First-principles data

crystal & symmetry & method & remark & result \\
\hline
Mg4SnSb & P4/mmm & HSE06 & without LO-TO splitting & highest-frequency Γ mode without LO–TO splitting 227 cm^-1 \\
Al$_{4}$NbRhTi$_{2}$ & No. 47 & PBEsol & - & bulk modulus B$_{0}$ 146 GPa \\
BaPtSiZn$_{2}$ & No. 107 & PET-OMat-S (machine-learned potential) & - & G$_{H}$ 23.79 GPa; Hill-averaged Young's modulus 63.90 GPa; C$_{11}$ 99.52 GPa; C$_{12}$ 37.98 GPa; C$_{13}$ 60.29 GPa; C$_{33}$ 98.84 GPa \\
PtTa$_{5}$ & No. 65 & LDA & - & average DOS within approximately ±0.2 eV of the Fermi level 0.759 states/eV per atom \\